DFT results

Compound & Space group & Case & expt. & Method & Remark & Result \\
\hline
monoclinic ordered Mg0.5Zn0.5SiN2 & Pc & - & - & PBE & - & formation enthalpy -1.0 eV per atom \\
VReB4 & P-6m2 & - & - & MACE-MPA-0 (machine-learned potential) & - & mean atomic volume 9 Å³ per atom \\
trigonal C5Mo2Ta2W & P3m1 & Fe substituting for W, 1 of 4 replaced & - & rSCAN & - & density of states within about 0.4 eV of the Fermi energy 0.360 states/eV per atom \\
monoclinic ordered Hf0.5Ti0.5Ge0.5Si1.5 & C2 & - & - & r²SCAN+D3(BJ)-ATM & - & mean atomic volume 15 Å³ per atom \\
orthorhombic CoNi3Si8 & Cmmm & neutral Si vacancy defect (next to 4 Ni), 24-atom cell, μi = μi(pure element) & - & PBE & doubtful: it includes the strain energy of another functional's geometry & E_form 1.2 eV \\
In3AlP2As2 & Pmm2 & - & - & r²SCAN & - & a-axis length 4.155 angstrom; b-axis lattice constant 8.352 angstrom; unit cell dimension c 5.892 angstrom \\
monoclinic Al2Ge2O7 & C2/c & (001)-oriented surface, d_slab = 9.1 Å & - & PBE & - & theoretical minimum direct band gap 3.513 eV \\
gamma-stannous fluoride & P4_12_12 & - & - & HSE06 & - & theoretical minimum direct band gap 4.903 eV \\
Ni2AuInBi & P3m1 & - & - & SevenNet-0 (machine-learned potential) & - & lowest Γ-point phonon frequency excluding acoustic modes (imaginary reported as negative) 51.95 cm-1 \\
Ga3Te2Se & - & neutral Ga vacancy (site 6 of 6) in a sheet, 36-atom cell & - & r²SCAN & doubtful & net spin magnetic moment per cell 1 Bohr magnetons; maximum spin magnetic moment on a single atom 0.149 Bohr magnetons \\
orthorhombic HfO4Sn & Cmmm & (100)-oriented surface, d_slab = 13.5 Å & - & r²SCAN & - & theoretical minimum direct band gap 2.146 eV \\
cubic perovskite calcium stannate & - & - & CaSnO3 (orthorhombic, Pnma): longitudinal speed of sound 6.97 km/s (polycrystal), transverse speed of sound 4.02 km/s (polycrystal) & rigid-ion Morse (force field) & - & vL (polycrystal) 7.323 km/s; aggregate shear-wave velocity VS 4.209 km/s; ΘD (elastic) 592.8 K \\